An O atom (neighbours Ga at 1.92 Å (which has 4 O), Zn at 1.97 Å (4 O), Zn at 2.05 Å (4 O), Zn at 2.13 Å (3 O); 2.51 Å from the defect) at an O vacancy holding one H (charge -1; as H on metal; the missing O was bonded to 1 Ga and 3 Zn; nearest metals Ga at 1.6 Å, Zn at 1.8 Å, Zn at 2.1 Å, Zn at 2.7 Å and Ga at 3.2 Å) in a-Ga-Zn-O (cation ratio Ga:Zn = 1:5) was studied in LAK ΔSCF on r2SCAN geometries (remark: not checked against measurements; a learned potential made the glass; metals trap two of the electrons, and in HSE06 such forms are almost never as stable as charge +1; without the cell's charged background, about 0.2 eV higher per unit of positive charge), where its O 1s BE shift vs. mean O BE of the defect-free film equals 0.27 eV. Within HSE06 ΔSCF on r2SCAN geometries, an O atom (neighbours Ga at 1.83 Å (which has 4 O), Ga at 1.96 Å (4 O), In at 2.16 Å (4 O); 2.37 Å from the defect) at interstitial H (charge -1; as H on metal; nearest metals Ga at 1.7 Å, In at 1.9 Å, In at 2.3 Å, Zn at 3.2 Å and Ga at 3.5 Å) in amorphous In-Ga-Zn-O (In:Ga:Zn = 3:1:2) (remark: not checked against measurements; a learned potential made the glass; usually not the lowest form at this charge; without the cell's charged background, about 0.2 eV higher per unit of positive charge) is found to have an O 1s BE shift vs. mean O BE of the defect-free film of 0.32 eV. An O atom (in a molecule with no bond to the surface; bonded to S; one of 2 alike) of intact adsorbed MeSO3H on α-cristobalite SiO2(101) with 2.4 OSiMe3 and 2.4 OH per nm² (coverage 0.61 per nm²) was studied in HSE06 ΔSCF on r2SCAN+rVV10 geometries (remark: not checked against measurements; one of several forms of this termination), where its O 1s binding energy shift relative to O bonded to S in gas-phase methanesulfonic acid equals -1.21 eV. The H-Li pair (H_i–Li_Be) in alpha-beryllium monoxide (charge 0, atom: O with 1 H at 0.97 Å and 3 Be at 1.69 Å, 1.0 Å from the defect) was studied in PBEsol ΔSCF on r2SCAN geometries (remark: such values missed their lab check), where its O 1s binding energy shift with respect to the pristine bulk equals 1.81 eV. Within HSE06 ΔSCF on r2SCAN geometries, an O atom (neighbours In at 2.11 Å (which has 5 O), In at 2.16 Å (6 O), In at 2.31 Å (6 O), In at 2.36 Å (6 O)) in a-In-Zn-O (cation ratio In:Zn = 5:1) (defect-free, melt-quenched sample 3) (remark: not checked against measurements; a learned potential made the glass) is found to have an O 1s BE shift vs. mean O BE of the defect-free film of -0.08 eV. An O atom (neighbours Zn at 1.96 Å (which has 4 O), Zn at 2.04 Å (4 O), Zn at 2.05 Å (4 O), In at 2.14 Å (5 O); 2.43 Å from the defect) at an O vacancy (charge +2; the missing O was bonded to 1 In and 3 Zn; nearest metals Zn at 1.8 Å, Zn at 2.0 Å, Zn at 2.2 Å, In at 2.4 Å and Ga at 3.5 Å) in amorphous In-Ga-Zn oxide (In:Ga:Zn = 1:1:4) was studied in r2SCAN ΔSCF (remark: not checked against measurements; a learned potential made the glass; without the cell's charged background, about 0.2 eV higher per unit of positive charge), where its O 1s BE shift vs. mean O BE of the defect-free film equals 0.25 eV. An O atom (bonded to 2 Si at 1.59 to 1.60 Å with an angle of 120°; 3.8 Å from the defect's centre; 4.0 Å into the amorphous Si2N2O from the interface) at an N vacancy (charge +1; 0.7 Å into the amorphous Si2N2O from the interface) in a stack of Si(001)–Si2N2O interface was studied in HSE06 ΔSCF (remark: atoms' shifts narrowly missed their lab check; one small model of the interface; atoms move off their sites), where its O 1s binding energy shift relative to the average inside the defect-free amorphous Si2N2O equals 0.77 eV. An O atom (neighbours Zn at 2.03 Å (which has 5 O), In at 2.05 Å (6 O), In at 2.14 Å (4 O); 3.57 Å from the defect) at an O vacancy with one H 3.0 Å away (charge -1; as H on metal; the missing O was bonded to 1 In, 1 Ga and 1 Zn; the metals nearest to the vacant site are Zn at 1.6 Å, In at 2.0 Å, Ga at 2.5 Å, Zn at 3.1 Å and Zn at 3.5 Å) in amorphous InGaZnO4 (cooled at 270 K/ps) was studied in HSE06 ΔSCF on r2SCAN geometries (remark: not checked against measurements; a learned potential made the glass; it may ionize in a larger cell; metals trap two of the electrons, and in HSE06 such forms are almost never as stable as charge +1; includes a lasting rearrangement of the glass; without the cell's charged background, about 0.2 eV higher per unit of positive charge), where its O 1s BE shift vs. mean O BE of the defect-free film equals -1.59 eV. An Ag atom occupying a Hf lattice site in hafnium zirconate (HfZrO4) (space group Pc) (polar orthorhombic phase, Hf and Zr in alternate (001) planes, charge -1, atom: O with 2 Zr at 2.06 to 2.17 Å, 1 Hf at 2.09 Å and 1 Ag at 2.58 Å, 2.6 Å from the defect) was studied in HSE06 ΔSCF on r2SCAN geometries (remark: such values missed their lab check), where its O 1s core-level shift relative to the same site in the perfect crystal equals -0.82 eV and its O 1s core-level binding energy shift relative to the average over O sites in the perfect crystal equals -0.57 eV. An O atom (of a hydroxyl; neighbours Ga at 1.89 Å (which has 4 O), In at 2.23 Å (6 O); H at 0.975 Å; 0.98 Å from the defect) at interstitial H (charge +1; as a hydroxyl; nearest metals Ga at 2.5 Å, In at 2.7 Å, In at 3.0 Å, Zn at 3.0 Å and Ga at 3.1 Å) in amorphous In-Ga-Zn-O (In:Ga:Zn = 1:2:1) was studied in LAK ΔSCF on r2SCAN geometries (remark: a learned potential made the glass; without the cell's charged background, about 0.2 eV higher per unit of positive charge), where its O 1s BE shift vs. mean O BE of the defect-free film equals 1.86 eV. Within PBEsol ΔSCF on HSE06+D3(BJ) geometries, an O atom (bonded to 4 Hf at 2.11 to 2.34 Å; 2.4 Å from the defect's centre; 4.7 Å into the amorphous HfO2 from the interface) at an O vacancy (charge +2; 5.2 Å into the amorphous HfO2 from the interface) in a stack of HfO2 (amorphous) on WS2 (monolayer) (remark: atoms' shifts narrowly missed their lab check; one small model of the interface; includes a wider rearrangement of the stack) is found to have an O 1s chemical shift relative to the same atom in the absence of the defect of 0.87 eV, an O 1s chemical shift due to initial-state effects, relative to the same atom in the defect-free system of 0.93 eV and a ΔEB^final(O 1s), screening term only, vs. the same atom without the defect of -0.06 eV. Within HSE06 ΔSCF on r2SCAN+rVV10 geometries, an O atom (bonded to C, and to Hf of the surface) of intact adsorbed acetic acid on hydroxyl-covered monoclinic HfO2(001) with a bridging OH density of 7.6 × 10¹⁴ cm⁻² (surface coverage 0.95 nm⁻²) (remark: not checked against measurements; at best metastable, as a reacted form is lower) is found to have an O 1s binding energy shift relative to O bonded to C in gas-phase AcOH of -0.32 eV. Within LAK ΔSCF on r2SCAN geometries, an O atom (neighbours Zn at 1.87 Å (which has 4 O), Zn at 1.90 Å (4 O), Zn at 1.92 Å (4 O); 3.44 Å from the defect) at an O vacancy holding one H (charge -1; as H on metal; the missing O was bonded to 3 In; nearest metals In at 1.8 Å, In at 2.0 Å, In at 3.0 Å, In at 3.5 Å and Zn at 3.5 Å) in amorphous In-Zn oxide (In:Zn = 2:1) (remark: not checked against measurements; a learned potential made the glass; it may ionize in a larger cell; metals trap two of the electrons, and in HSE06 such forms are almost never as stable as charge +1; includes a lasting rearrangement of the glass; without the cell's charged background, about 0.2 eV higher per unit of positive charge) is found to have an O 1s BE shift vs. mean O BE of the defect-free film of -0.57 eV. The O atom (of those within 4 Å) whose 1s level changes most at an O vacancy holding one H (charge +1) in amorphous In-Ga oxide (In:Ga = 1:1) was studied in LAK ΔSCF on r2SCAN geometries (remark: not checked against measurements; a learned potential made the glass; without the cell's charged background, about 0.2 eV higher per unit of positive charge; some sites aren't minima in HSE06; some sites include a lasting rearrangement of the glass), where its site-averaged oxygen 1s core-electron binding energy shift (ΔCEBE) for the 3 sites bonded to 3 indium and 1 gallium atoms, relative to the oxygen mean in the defect-free film equals 0.45 eV, its mean O 1s core-level binding-energy shift over the 4 sites bonded to 4 In (relative to the O mean in the defect-free film) equals 0.04 eV and its site-averaged oxygen 1s core-electron binding energy shift (ΔCEBE) for the 3 sites bonded to 1 indium and 2 gallium atoms, relative to the oxygen mean in the defect-free film equals 0.07 eV. An O atom (bonded to 2 Si at 1.62 to 1.65 Å with an angle of 146°; 3.3 Å from the defect's centre; 0.7 Å into the amorphous SiO2 from the interface) at a Si dangling bond (backed by two Si and one Ge) with added F (charge 0; 0.3 Å into the Si0.75Ge0.25 from the interface) in a stack of SiO2 on Si0.75Ge0.25(110) pseudomorphic to Si was studied in r2SCAN ΔSCF on HSE06 geometries (remark: atoms' shifts narrowly missed their lab check; one small model of the interface), where its O 1s chemical shift relative to the same atom in the absence of the defect equals -0.07 eV. Within LAK ΔSCF on r2SCAN geometries, an O atom (neighbours Zn at 1.92 Å (which has 4 O), In at 2.05 Å (5 O), In at 2.15 Å (6 O); 3.11 Å from the defect) at an O vacancy holding two H (charge 0; as two H on metals; the missing O was bonded to 2 Ga and 1 Zn; nearest metals Ga at 1.6 Å, Ga at 2.1 Å, Zn at 2.1 Å, Ga at 3.2 Å and In at 3.5 Å) in amorphous In-Ga-Zn-O (In:Ga:Zn = 10:1:1) (remark: not checked against measurements; a learned potential made the glass; includes a lasting rearrangement of the glass) is found to have an O 1s BE shift vs. mean O BE of the defect-free film of -0.28 eV.